Relaxed structures from a DFT study of Cr at the coincidence interface of Rh(111) with O-terminated α-quartz SiO2(0001)

They can include metastable forms and reference structures, such as a clean host or a free molecule. Learned potentials proposed many of the starting structures, and made any amorphous part.

A periodic cell (CrO48Rh91Si20, net moment 1 μB), relaxed in r2SCAN with the first 25 atoms held:
160
Lattice="9.4058 2.3273 0 -6.7184 6.982 0 1.2485 0.1723 25.9086" pbc="T T T"
Si 6.759 2.801 22.11
Si -1.368 5.138 22.058
Si 3.538 5.823 22.062
Si 2.086 1.313 22.208
O 3.373 4.377 22.746
O -1.417 3.805 22.944
O 6.399 4.162 22.872
O -1.533 6.417 23.088
O -4.511 6.906 23.083
O 6.554 1.607 23.213
O 1.36 2.375 23.244
O 3.611 6.901 23.314
Rh -2.983 6.443 24.559
Rh 3.714 4.147 24.734
Rh -0.254 1.803 24.829
Rh 5.121 1.808 24.815
Rh 1.062 4.144 24.845
Rh 6.403 4.155 24.824
Rh -0.327 6.392 24.82
Rh 5.032 6.444 24.834
Rh 1.053 8.769 24.837
Rh 3.719 8.832 24.817
Rh 2.431 1.874 24.937
Rh -1.655 4.065 24.865
Rh 2.333 6.461 24.858
Rh 2.507 0.868 1.045
Rh 3.825 3.199 1.036
Rh 6.52 3.209 1.04
Rh -0.218 5.516 1.031
Rh 5.142 5.525 1.048
Rh 1.154 7.863 1.048
Rh -0.192 0.852 1.106
Rh -1.563 3.199 1.107
Rh 1.156 3.204 1.114
Rh -2.921 5.521 1.056
Rh 2.478 5.517 1.113
Rh -1.547 7.833 1.119
Rh 3.844 7.855 1.063
Rh 7.857 2.395 3.244
Rh -4.24 4.741 3.245
Rh -0.202 2.402 3.269
Rh 2.487 2.401 3.26
Rh 5.177 2.397 3.274
Rh -1.559 4.72 3.281
Rh 1.135 4.737 3.27
Rh 3.828 4.724 3.255
Rh 6.516 4.721 3.269
Rh -0.208 7.048 3.256
Rh -5.575 7.055 3.259
Rh -2.881 7.053 3.29
Rh 2.481 7.052 3.29
Rh 1.142 1.627 5.465
Rh 3.825 1.624 5.473
Rh 6.512 1.629 5.461
Rh -2.902 3.945 5.465
Rh 7.86 3.948 5.46
Rh -0.205 3.953 5.459
Rh 2.482 3.951 5.464
Rh 5.166 3.951 5.456
Rh -4.238 6.281 5.471
Rh -1.545 6.273 5.473
Rh 1.146 6.286 5.463
Rh 3.824 6.28 5.466
Rh 2.485 8.609 5.465
Rh -0.194 5.512 7.638
Rh 5.171 5.51 7.636
Rh 2.471 0.847 7.669
Rh -0.203 0.852 7.656
Rh -1.536 3.168 7.664
Rh 1.134 3.184 7.673
Rh 3.815 3.181 7.662
Rh 6.519 3.173 7.669
Rh -2.887 5.493 7.663
Rh 2.476 5.494 7.688
Rh -1.548 7.831 7.667
Rh 1.147 7.833 7.656
Rh 3.815 7.827 7.681
Rh 5.149 2.411 9.803
Rh 6.494 4.701 9.847
Rh -2.898 7.037 9.811
Rh -0.199 7.049 9.816
Rh 5.166 7.05 9.82
Rh -0.198 2.389 9.866
Rh 2.458 2.4 9.922
Rh 7.849 2.385 9.892
Rh -1.527 4.673 9.859
Rh 1.165 4.724 9.908
Rh 3.786 4.723 9.856
Rh -5.572 7.033 9.856
Rh 2.485 7.038 9.939
Rh 3.829 1.589 11.917
Rh -2.895 3.948 11.937
Rh 5.133 3.952 11.943
Rh -1.548 6.224 11.901
Rh 1.137 1.556 12.037
Rh 6.472 1.688 11.994
Rh -0.142 3.975 12.032
Rh 7.838 4.005 12.021
Rh 3.839 6.306 12.036
Rh 2.472 8.602 12.041
Rh -4.19 6.287 12.07
Rh 1.105 6.393 12.057
Cr 2.495 3.944 12.424
O 5.416 5.992 13.647
O 5.03 1.423 13.724
O 9.818 2.526 13.729
O 3.86 3.703 13.762
O 1.198 4.135 13.813
O 7.924 4.354 13.987
O 0.389 6.635 14.13
O -3.694 6.214 14.27
Rh -1.663 6.529 14.338
Si 4.382 2.552 14.77
Si 8.936 3.402 14.795
Si -3.608 4.677 14.838
Si 1.172 5.407 14.849
O -1.992 4.707 15.331
O 2.636 5.932 15.281
O 3.272 1.815 15.673
O 0.645 1.879 15.653
O 5.558 3.128 15.691
O 8.111 2.481 15.863
O 0.434 4.95 16.219
O 5.015 6.532 16.159
Si 1.932 1.574 16.561
Si 3.525 6.091 16.62
Si 6.716 2.552 16.666
Si -1.067 4.686 16.723
O -4.866 7.063 17.187
O -0.42 8.053 17.151
O -1.223 3.24 17.365
O 3.503 4.699 17.426
O 3.01 7.265 17.596
O 1.952 2.595 17.799
O -1.513 5.828 17.779
O 6.759 3.495 17.972
Si 3.758 8.512 18.311
Si -0.954 7.219 18.432
Si 2.63 3.863 18.507
Si 7.345 4.87 18.56
O 9.295 2.349 19.041
O 6.162 5.854 18.991
O 1.437 4.736 19.133
O -2.164 7.977 19.193
O 4.805 8.014 19.429
O 0.256 6.996 19.479
O 3.61 3.397 19.689
O -1.087 2.287 19.821
Si 5.695 6.88 20.145
Si 4.368 2.138 20.344
Si 9.107 3.297 20.336
Si 1.045 5.82 20.262
O 5.829 2.603 20.81
O 1.175 1.293 20.881
O -2.464 5.265 20.875
O 2.359 6.318 21.048
O 4.893 6.016 21.223
O 0.081 5.178 21.364
O 3.568 1.616 21.645
O 8.281 2.648 21.556

A periodic cell (CrO48Rh91Si20, net moment 0.1 μB), relaxed in r2SCAN with the first 25 atoms held:
160
Lattice="9.4058 2.3273 0 -6.7184 6.982 0 1.2485 0.1723 25.9086" pbc="T T T"
Si 6.759 2.801 22.11
Si -1.368 5.138 22.058
Si 3.538 5.823 22.062
Si 2.086 1.313 22.208
O 3.373 4.377 22.746
O -1.417 3.805 22.944
O 6.399 4.162 22.872
O -1.533 6.417 23.088
O -4.511 6.906 23.083
O 6.554 1.607 23.213
O 1.36 2.375 23.244
O 3.611 6.901 23.314
Rh -2.983 6.443 24.559
Rh 3.714 4.147 24.734
Rh -0.254 1.803 24.829
Rh 5.121 1.808 24.815
Rh 1.062 4.144 24.845
Rh 6.403 4.155 24.824
Rh -0.327 6.392 24.82
Rh 5.032 6.444 24.834
Rh 1.053 8.769 24.837
Rh 3.719 8.832 24.817
Rh 2.431 1.874 24.937
Rh -1.655 4.065 24.865
Rh 2.333 6.461 24.858
Rh 2.514 0.874 1.045
Rh 3.831 3.206 1.04
Rh 6.526 3.215 1.039
Rh -0.212 5.521 1.031
Rh 5.147 5.529 1.048
Rh 1.159 7.868 1.048
Rh -0.186 0.856 1.107
Rh -1.556 3.205 1.106
Rh 1.164 3.211 1.112
Rh -2.915 5.528 1.054
Rh 2.485 5.524 1.114
Rh -1.539 7.842 1.12
Rh 3.85 7.861 1.062
Rh 7.869 2.406 3.244
Rh -4.226 4.752 3.24
Rh -0.19 2.414 3.267
Rh 2.5 2.413 3.258
Rh 5.189 2.408 3.281
Rh -1.547 4.733 3.278
Rh 1.149 4.748 3.272
Rh 3.842 4.737 3.263
Rh 6.531 4.733 3.266
Rh -5.562 7.066 3.261
Rh -2.869 7.065 3.289
Rh -0.194 7.059 3.257
Rh 2.496 7.063 3.291
Rh 1.161 1.645 5.462
Rh 3.844 1.643 5.474
Rh 6.534 1.644 5.462
Rh -2.882 3.965 5.458
Rh -0.187 3.972 5.457
Rh 2.503 3.972 5.467
Rh 5.19 3.969 5.463
Rh 7.881 3.967 5.461
Rh -4.22 6.296 5.47
Rh -1.526 6.292 5.466
Rh 1.168 6.302 5.467
Rh 3.844 6.296 5.468
Rh 2.506 8.626 5.471
Rh -0.165 5.532 7.641
Rh 5.197 5.536 7.643
Rh -0.177 0.873 7.66
Rh 2.504 0.874 7.655
Rh -1.512 3.192 7.661
Rh 1.155 3.205 7.661
Rh 3.84 3.201 7.676
Rh 6.538 3.202 7.656
Rh -2.864 5.517 7.663
Rh 2.508 5.516 7.698
Rh -1.518 7.848 7.669
Rh 1.176 7.859 7.656
Rh 3.846 7.858 7.686
Rh 5.203 2.431 9.807
Rh -2.876 7.066 9.815
Rh -0.157 7.074 9.815
Rh 5.192 7.078 9.829
Rh -0.181 2.401 9.859
Rh 2.51 2.416 9.862
Rh 7.895 2.394 9.898
Rh -1.496 4.704 9.853
Rh 6.534 4.722 9.858
Rh 1.203 4.75 9.911
Rh 3.831 4.751 9.873
Rh -5.567 7.048 9.907
Rh 2.517 7.081 9.938
Rh 3.848 1.62 11.924
Rh -2.834 3.987 11.949
Rh -1.517 6.267 11.892
Rh 1.188 1.626 11.968
Rh 6.523 1.691 11.982
Rh -0.158 3.984 12.034
Rh 5.204 3.974 11.966
Rh 7.903 3.984 12.019
Rh 3.887 6.38 12.037
Rh -4.19 6.322 12.089
Rh 1.126 6.434 12.067
Cr 2.542 8.64 12.13
Rh 2.506 4.048 12.223
O 5.443 6.011 13.626
O 5.088 1.416 13.717
O 3.948 3.708 13.738
O 1.139 4.08 13.787
O 2.714 8.848 13.919
O 7.962 4.103 13.986
O 0.4 6.611 14.135
O -3.702 6.234 14.274
Rh -1.649 6.525 14.332
Si 4.437 2.555 14.755
Si 8.911 3.109 14.828
Si -3.621 4.692 14.834
Si 1.163 5.351 14.827
O -2.007 4.701 15.322
O 2.627 5.858 15.277
O 0.771 1.612 15.423
O 3.351 1.791 15.666
O 5.596 3.137 15.699
O 8.121 2.496 16.107
O 4.996 6.521 16.137
O 0.419 4.88 16.193
Si 1.974 1.504 16.479
Si 3.511 6.074 16.61
Si -1.078 4.622 16.708
Si 6.662 2.549 16.764
O -4.803 7.043 17.218
O -0.519 8.043 17.179
O -1.265 3.16 17.318
O 3.503 4.697 17.443
O 1.879 2.615 17.645
O 3.011 7.266 17.574
O -1.496 5.752 17.789
O 6.648 3.482 18.076
Si 3.759 8.504 18.309
Si -0.966 7.15 18.449
Si 2.601 3.804 18.452
Si 7.318 4.858 18.57
O 9.297 2.359 19.025
O 6.176 5.891 18.988
O 1.43 4.66 19.145
O -2.162 7.859 19.27
O 0.293 6.95 19.44
O 4.769 8.003 19.459
O 3.58 3.271 19.605
O -1.083 2.294 19.812
Si 1.057 5.775 20.248
Si 5.687 6.884 20.157
Si 4.369 2.085 20.346
Si 9.109 3.301 20.325
O 5.813 2.597 20.817
O 1.176 1.293 20.879
O -2.477 5.273 20.89
O 2.365 6.29 21.032
O 4.899 5.999 21.229
O 0.077 5.172 21.359
O 8.276 2.651 21.543
O 3.571 1.62 21.668

A periodic cell (CrO48Rh91Si20, net moment 0.1 μB), relaxed in r2SCAN with the first 25 atoms held:
160
Lattice="9.4058 2.3273 0 -6.7184 6.982 0 1.2485 0.1723 25.9086" pbc="T T T"
Si 6.759 2.801 22.11
Si -1.368 5.138 22.058
Si 3.538 5.823 22.062
Si 2.086 1.313 22.208
O 3.373 4.377 22.746
O -1.417 3.805 22.944
O 6.399 4.162 22.872
O -1.533 6.417 23.088
O -4.511 6.906 23.083
O 6.554 1.607 23.213
O 1.36 2.375 23.244
O 3.611 6.901 23.314
Rh -2.983 6.443 24.559
Rh 3.714 4.147 24.734
Rh -0.254 1.803 24.829
Rh 5.121 1.808 24.815
Rh 1.062 4.144 24.845
Rh 6.403 4.155 24.824
Rh -0.327 6.392 24.82
Rh 5.032 6.444 24.834
Rh 1.053 8.769 24.837
Rh 3.719 8.832 24.817
Rh 2.431 1.874 24.937
Rh -1.655 4.065 24.865
Rh 2.333 6.461 24.858
Rh 2.514 0.873 1.046
Rh 3.83 3.205 1.039
Rh 6.525 3.213 1.04
Rh -0.212 5.52 1.032
Rh 5.147 5.529 1.047
Rh 1.159 7.867 1.048
Rh -0.187 0.855 1.106
Rh -1.556 3.203 1.106
Rh 1.164 3.21 1.111
Rh -2.916 5.527 1.054
Rh 2.485 5.523 1.117
Rh -1.539 7.84 1.12
Rh 3.85 7.86 1.062
Rh 7.871 2.404 3.244
Rh -4.227 4.748 3.24
Rh -0.188 2.412 3.267
Rh 2.5 2.409 3.256
Rh 5.191 2.406 3.278
Rh -1.546 4.73 3.277
Rh 1.149 4.746 3.274
Rh 3.84 4.734 3.264
Rh 6.531 4.73 3.266
Rh -5.563 7.063 3.261
Rh -2.869 7.062 3.289
Rh -0.194 7.057 3.257
Rh 2.495 7.06 3.294
Rh 1.162 1.64 5.464
Rh 3.846 1.64 5.472
Rh 6.532 1.641 5.461
Rh -2.881 3.963 5.455
Rh -0.188 3.969 5.457
Rh 2.501 3.965 5.466
Rh 5.188 3.965 5.459
Rh 7.88 3.963 5.464
Rh -4.219 6.293 5.471
Rh -1.527 6.29 5.466
Rh 1.168 6.301 5.472
Rh 3.846 6.291 5.473
Rh 2.507 8.622 5.468
Rh -0.167 5.525 7.643
Rh 5.194 5.532 7.633
Rh -0.178 0.873 7.659
Rh 2.496 0.868 7.667
Rh -1.51 3.187 7.658
Rh 1.163 3.207 7.654
Rh 3.844 3.198 7.675
Rh 6.546 3.194 7.66
Rh -2.863 5.51 7.662
Rh 2.507 5.52 7.709
Rh -1.52 7.845 7.67
Rh 1.173 7.848 7.651
Rh 3.845 7.854 7.689
Rh 5.213 2.434 9.806
Rh -2.871 7.057 9.816
Rh -0.164 7.065 9.82
Rh 5.199 7.066 9.826
Rh -0.194 2.392 9.873
Rh 2.515 2.414 9.865
Rh 7.885 2.406 9.892
Rh -1.497 4.692 9.853
Rh 1.197 4.743 9.907
Rh 3.831 4.743 9.87
Rh 6.546 4.716 9.855
Rh -5.553 7.056 9.893
Rh 2.516 7.064 9.944
Rh 3.877 1.617 11.92
Rh -2.806 3.946 11.947
Rh -1.543 6.245 11.899
Rh 1.185 1.633 11.972
Rh 6.52 1.708 11.987
Rh -0.161 3.978 12.03
Rh 5.211 3.977 11.962
Rh 3.913 6.343 12.032
Rh 2.528 8.659 12.044
Cr 7.875 3.983 12.114
Rh -4.192 6.342 12.101
Rh 1.116 6.412 12.073
Rh 2.485 4.028 12.198
O 5.462 6.012 13.629
O 5.102 1.416 13.721
O 3.949 3.701 13.728
O 1.135 4.07 13.785
O 8.022 4.037 13.924
O 2.753 8.766 13.997
O 0.404 6.601 14.133
O -3.692 6.242 14.275
Rh -1.641 6.526 14.338
Si 4.443 2.559 14.751
Si 8.946 3.061 14.833
Si -3.618 4.7 14.835
Si 1.167 5.34 14.826
O -2.004 4.699 15.324
O 2.632 5.84 15.277
O 0.777 1.613 15.421
O 3.361 1.794 15.668
O 5.602 3.148 15.692
O 8.121 2.52 16.12
O 4.996 6.529 16.136
O 0.422 4.876 16.194
Si 1.982 1.509 16.477
Si 3.512 6.078 16.608
Si -1.075 4.623 16.711
Si 6.66 2.56 16.767
O -4.799 7.049 17.222
O -0.521 8.052 17.177
O -1.265 3.162 17.323
O 3.511 4.708 17.453
O 1.885 2.623 17.64
O 3.008 7.276 17.564
O -1.492 5.757 17.787
O 6.637 3.49 18.081
Si 3.757 8.509 18.306
Si -0.964 7.156 18.447
Si 2.605 3.81 18.453
Si 7.316 4.862 18.573
O 9.295 2.364 19.023
O 6.177 5.9 18.987
O 1.43 4.663 19.143
O -2.161 7.861 19.269
O 0.295 6.955 19.438
O 4.763 8.005 19.459
O 3.579 3.272 19.608
O -1.086 2.296 19.816
Si 1.056 5.778 20.247
Si 5.685 6.889 20.158
Si 4.368 2.086 20.346
Si 9.108 3.302 20.326
O 5.813 2.598 20.818
O 1.175 1.294 20.879
O -2.48 5.277 20.894
O 2.364 6.291 21.033
O 4.898 5.999 21.228
O 0.075 5.174 21.355
O 8.276 2.651 21.543
O 3.571 1.619 21.669

A periodic cell (CrO48Rh92Si20, net moment 1.9 μB), relaxed in r2SCAN with the first 25 atoms held:
161
Lattice="9.4058 2.3273 0 -6.7184 6.982 0 1.2485 0.1723 25.9086" pbc="T T T"
Si 6.759 2.801 22.11
Si -1.368 5.138 22.058
Si 3.538 5.823 22.062
Si 2.086 1.313 22.208
O 3.373 4.377 22.746
O -1.417 3.805 22.944
O 6.399 4.162 22.872
O -1.533 6.417 23.088
O -4.511 6.906 23.083
O 6.554 1.607 23.213
O 1.36 2.375 23.244
O 3.611 6.901 23.314
Rh -2.983 6.443 24.559
Rh 3.714 4.147 24.734
Rh -0.254 1.803 24.829
Rh 5.121 1.808 24.815
Rh 1.062 4.144 24.845
Rh 6.403 4.155 24.824
Rh -0.327 6.392 24.82
Rh 5.032 6.444 24.834
Rh 1.053 8.769 24.837
Rh 3.719 8.832 24.817
Rh 2.431 1.874 24.937
Rh -1.655 4.065 24.865
Rh 2.333 6.461 24.858
Rh 2.534 0.874 1.037
Rh 3.85 3.205 1.032
Rh 6.547 3.216 1.033
Rh -2.895 5.526 1.047
Rh -0.194 5.52 1.026
Rh 5.167 5.53 1.042
Rh 1.181 7.87 1.041
Rh -0.164 0.856 1.102
Rh -1.533 3.205 1.099
Rh 1.186 3.212 1.105
Rh 2.507 5.525 1.108
Rh -1.518 7.841 1.112
Rh 3.874 7.862 1.053
Rh 2.546 2.41 3.241
Rh 7.913 2.407 3.236
Rh 3.885 4.736 3.246
Rh -4.182 4.751 3.231
Rh -0.148 7.058 3.242
Rh -0.145 2.413 3.26
Rh 5.236 2.407 3.265
Rh -1.497 4.733 3.266
Rh 1.199 4.748 3.257
Rh 6.576 4.734 3.253
Rh -5.519 7.064 3.251
Rh -2.821 7.064 3.27
Rh 2.539 7.065 3.28
Rh 1.226 1.64 5.448
Rh 6.596 1.644 5.443
Rh -2.816 3.966 5.438
Rh -0.125 3.969 5.445
Rh 2.57 3.962 5.442
Rh 5.255 3.969 5.437
Rh 7.944 3.97 5.446
Rh -4.152 6.292 5.448
Rh -1.464 6.29 5.449
Rh 1.231 6.299 5.446
Rh 3.91 6.294 5.449
Rh 3.91 1.637 5.454
Rh 2.572 8.626 5.452
Rh -0.098 0.867 7.645
Rh 2.596 0.871 7.633
Rh 1.238 3.199 7.621
Rh 3.922 3.201 7.633
Rh 6.629 3.193 7.639
Rh -2.774 5.521 7.636
Rh -0.083 5.537 7.624
Rh 5.279 5.528 7.617
Rh 1.253 7.854 7.627
Rh -1.429 3.197 7.653
Rh 2.589 5.525 7.659
Rh -1.429 7.849 7.652
Rh 3.929 7.853 7.672
Rh -0.058 2.432 9.844
Rh 2.634 2.419 9.825
Rh 5.31 2.441 9.793
Rh 7.999 2.421 9.845
Rh -1.39 4.734 9.85
Rh 1.31 4.728 9.838
Rh 6.662 4.746 9.79
Rh 3.962 4.752 9.809
Rh -5.421 7.081 9.835
Rh -2.753 7.059 9.805
Rh -0.057 7.069 9.818
Rh 5.321 7.081 9.792
Rh 2.647 7.089 9.879
Rh 4.009 1.629 11.903
Rh 1.322 1.671 11.931
Rh -2.709 3.984 11.922
Rh 5.357 3.961 11.922
Rh 6.689 1.662 11.995
Rh 0.011 4.024 12.013
Rh 8.013 4.02 12
Rh -4.098 6.309 12.036
Rh -1.405 6.282 11.968
Rh 1.323 6.33 11.961
Rh 4 6.314 11.987
Rh 2.676 8.675 12.032
Rh 2.706 3.957 12.078
O 5.49 5.806 13.559
O 4.69 1.458 13.818
O 0.563 4.188 13.942
O 3.362 3.754 14.044
O 7.941 4.275 13.995
Cr 1.35 7.808 14.104
O 2.797 9.044 14.079
O -3.951 6.054 14.182
Rh -1.991 6.553 14.431
O -0.035 6.716 14.736
Si 5.641 6.857 14.773
Si 4.05 2.581 14.86
Si 8.803 3.307 14.9
Si 0.779 5.309 15.025
O 2.231 6.064 15.332
O -2.219 4.709 15.426
O 0.484 1.706 15.819
O 3.113 1.679 15.831
O 7.807 2.328 15.827
O 5.296 3.09 15.774
O 4.745 6.352 16.004
O 0.248 4.772 16.453
Si 3.29 5.981 16.585
Si 1.795 1.412 16.702
Si 6.427 2.444 16.714
Si -1.304 4.571 16.819
O -4.959 6.868 17.229
O -0.669 7.937 17.184
O -1.503 3.075 17.311
O 3.196 4.524 17.26
O 2.946 7.087 17.705
O -1.701 5.689 17.919
O 1.79 2.398 17.972
O 6.616 3.324 18.044
Si 3.694 8.352 18.391
Si 2.513 3.729 18.51
Si -1.08 7.089 18.5
Si 7.205 4.715 18.592
O 6.05 5.718 19.05
O 9.25 2.23 19.096
O 1.388 4.614 19.22
O -2.227 7.871 19.316
O 0.224 6.897 19.435
O 4.775 7.925 19.492
O 3.657 3.359 19.578
O 8.279 4.52 19.777
Si 5.7 6.81 20.185
Si 9.104 3.244 20.346
Si 1.046 5.78 20.275
Si 4.365 2.134 20.355
O 5.833 2.603 20.802
O -2.417 5.207 20.827
O 1.172 1.271 20.873
O 2.397 6.301 20.989
O 4.941 5.997 21.317
O 0.111 5.212 21.434
O 8.287 2.632 21.585
O 3.556 1.684 21.67

A periodic cell (CrO48Rh92Si20, net moment 2.5 μB), relaxed in r2SCAN with the first 25 atoms held:
161
Lattice="9.4058 2.3273 0 -6.7184 6.982 0 1.2485 0.1723 25.9086" pbc="T T T"
Si 6.759 2.801 22.11
Si -1.368 5.138 22.058
Si 3.538 5.823 22.062
Si 2.086 1.313 22.208
O 3.373 4.377 22.746
O -1.417 3.805 22.944
O 6.399 4.162 22.872
O -1.533 6.417 23.088
O -4.511 6.906 23.083
O 6.554 1.607 23.213
O 1.36 2.375 23.244
O 3.611 6.901 23.314
Rh -2.983 6.443 24.559
Rh 3.714 4.147 24.734
Rh -0.254 1.803 24.829
Rh 5.121 1.808 24.815
Rh 1.062 4.144 24.845
Rh 6.403 4.155 24.824
Rh -0.327 6.392 24.82
Rh 5.032 6.444 24.834
Rh 1.053 8.769 24.837
Rh 3.719 8.832 24.817
Rh 2.431 1.874 24.937
Rh -1.655 4.065 24.865
Rh 2.333 6.461 24.858
Rh 2.516 0.865 1.035
Rh 3.832 3.198 1.03
Rh 6.528 3.209 1.032
Rh -2.914 5.521 1.043
Rh -0.211 5.515 1.025
Rh 5.148 5.524 1.042
Rh 1.161 7.863 1.042
Rh -0.184 0.85 1.099
Rh -1.554 3.197 1.097
Rh 1.164 3.206 1.104
Rh 2.486 5.517 1.104
Rh -1.537 7.834 1.109
Rh 3.852 7.853 1.054
Rh 2.503 2.396 3.239
Rh 7.874 2.394 3.235
Rh -4.222 4.736 3.229
Rh 3.845 4.723 3.242
Rh -0.191 7.048 3.244
Rh -5.558 7.052 3.245
Rh -0.185 2.401 3.254
Rh 5.192 2.396 3.259
Rh -1.54 4.72 3.26
Rh 1.154 4.735 3.257
Rh 6.536 4.72 3.252
Rh -2.864 7.049 3.269
Rh 2.499 7.051 3.274
Rh 1.169 1.623 5.443
Rh 3.853 1.618 5.446
Rh 6.536 1.624 5.441
Rh -2.873 3.945 5.439
Rh 2.51 3.945 5.432
Rh 5.197 3.949 5.436
Rh 7.886 3.947 5.442
Rh -0.182 3.953 5.44
Rh -4.212 6.272 5.444
Rh -1.523 6.273 5.445
Rh 1.168 6.283 5.444
Rh 3.851 6.273 5.444
Rh 2.508 8.606 5.447
Rh 2.507 0.842 7.635
Rh -0.168 0.851 7.637
Rh -1.503 3.167 7.64
Rh 1.165 3.183 7.63
Rh 3.85 3.172 7.631
Rh 6.555 3.173 7.633
Rh -2.857 5.487 7.641
Rh -0.167 5.501 7.628
Rh 2.52 5.504 7.634
Rh 5.208 5.506 7.623
Rh -1.515 7.821 7.64
Rh 1.18 7.828 7.639
Rh 3.853 7.836 7.646
Rh -0.156 2.394 9.827
Rh 2.534 2.384 9.812
Rh 5.216 2.401 9.765
Rh -1.488 4.686 9.832
Rh 1.218 4.733 9.845
Rh 3.867 4.73 9.774
Rh 6.554 4.695 9.833
Rh -5.539 7.029 9.848
Rh -2.86 7.026 9.789
Rh -0.172 7.041 9.794
Rh 5.204 7.05 9.806
Rh 7.893 2.375 9.852
Rh 2.5 7.054 9.852
Rh 1.225 1.616 11.929
Rh 3.865 1.582 11.886
Rh 6.528 1.66 11.948
Rh -2.881 3.928 11.926
Rh 5.183 3.975 11.941
Rh -1.527 6.227 11.905
Rh 3.84 6.288 11.923
Rh 2.577 3.947 11.993
Rh 7.919 3.933 11.981
Rh -0.05 3.971 12.022
Rh 1.138 6.347 12.048
Rh 2.55 8.601 12.016
Rh -4.192 6.266 12.063
O 5.022 1.447 13.68
O 3.897 3.777 13.748
O 6.195 5.891 13.941
O 8.083 3.954 14.045
O 2.793 8.663 14
Cr -1.261 3.5 14.153
O 0.607 4.093 14.164
O 0.397 6.734 14.19
O -3.727 6.232 14.334
Rh -1.648 6.597 14.395
Si 4.412 2.608 14.726
Si 9.013 2.897 14.893
Si -3.569 4.763 14.964
Si 1.051 5.464 14.955
O 2.6 5.806 15.268
O 0.771 1.519 15.515
O -1.94 4.874 15.593
O 3.35 1.85 15.689
O 5.626 3.122 15.656
O 8.118 2.372 16.135
O 4.958 6.503 16.142
Si 2.011 1.511 16.536
O 0.442 5.225 16.466
Si 3.464 6.077 16.608
Si 6.654 2.539 16.758
Si -0.999 4.797 17.002
O -4.723 7.049 17.284
O -0.59 8.082 17.263
O -1.156 3.264 17.422
O 3.484 4.724 17.475
O 2.998 7.305 17.543
O 1.871 2.644 17.683
O 6.693 3.548 18.011
O -1.55 5.825 18.086
Si 3.767 8.509 18.321
Si 2.554 3.864 18.487
Si 7.353 4.885 18.596
Si -1 7.274 18.598
O 9.303 2.382 19.008
O 6.19 5.903 18.987
O 1.367 4.757 19.112
O -2.231 7.989 19.332
O 4.736 7.972 19.482
O 0.28 7.084 19.561
O 3.497 3.383 19.694
O -1.086 2.288 19.854
Si 5.686 6.877 20.173
Si 9.115 3.288 20.337
Si 1.041 5.839 20.273
Si 4.325 2.207 20.412
O 5.801 2.682 20.812
O 1.191 1.276 20.869
O -2.487 5.282 20.899
O 2.374 6.308 21.03
O 4.903 5.974 21.228
O 0.074 5.177 21.353
O 8.273 2.619 21.532
O 3.573 1.681 21.726
